Calculated properties

With PET-OMAD-S (machine-learned potential), we obtain for Ca4N2HCl (space group R-3m) a second-order elastic constant C44 of 36.89 GPa, a Poisson's ratio (Voigt–Reuss–Hill average) of 0.205, a polycrystalline longitudinal elastic wave velocity v_l of 6.497 km s⁻¹, a transverse wave speed c_T in a polycrystalline solid of 3.959 km s⁻¹ and an elastic Debye temperature θ_D of 506.9 K.
Calculations on Au5Zn4Al (space group P4/mmm, #123) with PET-OMAD-S (machine-learned potential) yield a second-order elastic constant C44 of 44.76 GPa and a Poisson's ratio (Voigt–Reuss–Hill average) of 0.434.
Calculations on FePtAgCu (space group I-4m2) with MACE-MPA-0 (machine-learned potential) yield a second-order elastic constant C44 of 90.47 GPa, a Poisson's ratio (Voigt–Reuss–Hill average) of 0.338, a polycrystalline longitudinal elastic wave velocity v_l of 4.401 km s⁻¹, a transverse wave speed c_T in a polycrystalline solid of 2.178 km s⁻¹ and an elastic Debye temperature θ_D of 299.0 K.
Calculations on HgZn6Te7 (space group I-4m2, #119) with Stillinger-Weber (force field) yield a second-order elastic constant C44 of 21.21 GPa, a Poisson's ratio (Voigt–Reuss–Hill average) of 0.332, a polycrystalline longitudinal elastic wave velocity v_l of 3.512 km s⁻¹, a transverse wave speed c_T in a polycrystalline solid of 1.762 km s⁻¹ and an elastic Debye temperature θ_D of 191.3 K.
Calculations on SrCoZnGa2 (space group P4/mmm, #123) with MACE-MPA-0 (machine-learned potential) yield a second-order elastic constant C44 of 23.40 GPa, a Poisson's ratio (Voigt–Reuss–Hill average) of 0.261, a polycrystalline longitudinal elastic wave velocity v_l of 4.543 km s⁻¹, a transverse wave speed c_T in a polycrystalline solid of 2.585 km s⁻¹ and an elastic Debye temperature θ_D of 314.4 K.
Calculations on AgCuHgGeS4 (space group I-4, #82) with PET-MAD-S 1.6 (machine-learned potential) yield a second-order elastic constant C44 of 28.02 GPa, a Poisson's ratio (Voigt–Reuss–Hill average) of 0.356, a polycrystalline longitudinal elastic wave velocity v_l of 4.012 km s⁻¹, a transverse wave speed c_T in a polycrystalline solid of 1.897 km s⁻¹ and an elastic Debye temperature θ_D of 228.7 K.
Calculations on VNiGe (space group P4/nmm) with MACE-MPA-0 (machine-learned potential) yield a second-order elastic constant C44 of 17.14 GPa, a Poisson's ratio (Voigt–Reuss–Hill average) of 0.390, a polycrystalline longitudinal elastic wave velocity v_l of 5.226 km s⁻¹, a transverse wave speed c_T in a polycrystalline solid of 2.221 km s⁻¹ and an elastic Debye temperature θ_D of 318.8 K.
Calculations on Hf2Co3Ge (space group P63/mmc, #194) with SevenNet-0 (machine-learned potential) yield a second-order elastic constant C44 of 45.56 GPa, a Poisson's ratio (Voigt–Reuss–Hill average) of 0.362, a polycrystalline longitudinal elastic wave velocity v_l of 4.733 km s⁻¹, a transverse wave speed c_T in a polycrystalline solid of 2.204 km s⁻¹ and an elastic Debye temperature θ_D of 305.6 K.
With PET-OMAD-S (machine-learned potential), we obtain for Pb3CdTe4 (space group R-3m, #166) a second-order elastic constant C44 of 25.36 GPa, a Poisson's ratio (Voigt–Reuss–Hill average) of 0.330, a polycrystalline longitudinal elastic wave velocity v_l of 2.809 km s⁻¹, a transverse wave speed c_T in a polycrystalline solid of 1.414 km s⁻¹ and an elastic Debye temperature θ_D of 149.2 K.
Calculations on W4Cr9 (space group R-3m) with MACE-MPA-0 (machine-learned potential) yield a second-order elastic constant C44 of 78.48 GPa, a Poisson's ratio (Voigt–Reuss–Hill average) of 0.309, a polycrystalline longitudinal elastic wave velocity v_l of 5.146 km s⁻¹, a transverse wave speed c_T in a polycrystalline solid of 2.703 km s⁻¹ and an elastic Debye temperature θ_D of 381.1 K.
Calculations on Ca4CoSe5 (space group R-3m, #166) with MACE-MPA-0 (machine-learned potential) yield a second-order elastic constant C44 of 38.73 GPa, a Poisson's ratio (Voigt–Reuss–Hill average) of 0.220, a polycrystalline longitudinal elastic wave velocity v_l of 4.635 km s⁻¹, a transverse wave speed c_T in a polycrystalline solid of 2.776 km s⁻¹ and an elastic Debye temperature θ_D of 315.8 K.
With DFT-HSE06, we obtain for HfPdAuAl (space group F-43m) a second-order elastic constant C44 of 24.12 GPa, a Poisson's ratio (Voigt–Reuss–Hill average) of 0.447, a polycrystalline longitudinal elastic wave velocity v_l of 3.852 km s⁻¹, a transverse wave speed c_T in a polycrystalline solid of 1.197 km s⁻¹ and an elastic Debye temperature θ_D of 157.7 K.
With PET-OMAD-S (machine-learned potential), we obtain for WTa2Mo2C5 (space group R3m, #160) a second-order elastic constant C44 of 192.5 GPa, a Poisson's ratio (Voigt–Reuss–Hill average) of 0.314, a polycrystalline longitudinal elastic wave velocity v_l of 6.346 km s⁻¹, a transverse wave speed c_T in a polycrystalline solid of 3.302 km s⁻¹ and an elastic Debye temperature θ_D of 502.4 K.
Calculations on ordered Cd0.25Hg0.75S0.75Te0.25 (space group R3m, #160) with DFT-PBEsol yield a second-order elastic constant C44 of 12.51 GPa, a Poisson's ratio (Voigt–Reuss–Hill average) of 0.377, a polycrystalline longitudinal elastic wave velocity v_l of 3.210 km s⁻¹, a transverse wave speed c_T in a polycrystalline solid of 1.428 km s⁻¹ and an elastic Debye temperature θ_D of 159.0 K.
Calculations on LaPdAs (space group I41md, #109) with DFT-r2SCAN yield a second-order elastic constant C44 of 29.78 GPa, a Poisson's ratio (Voigt–Reuss–Hill average) of 0.341, a polycrystalline longitudinal elastic wave velocity v_l of 4.360 km s⁻¹, a transverse wave speed c_T in a polycrystalline solid of 2.144 km s⁻¹ and an elastic Debye temperature θ_D of 252.9 K.
Calculations on SrAg2Sn3 (space group P6/mmm) with PET-OMat-S (machine-learned potential) yield a second-order elastic constant C44 of 9.23 GPa, a Poisson's ratio (Voigt–Reuss–Hill average) of 0.359, a polycrystalline longitudinal elastic wave velocity v_l of 3.147 km s⁻¹, a transverse wave speed c_T in a polycrystalline solid of 1.475 km s⁻¹ and an elastic Debye temperature θ_D of 164.4 K.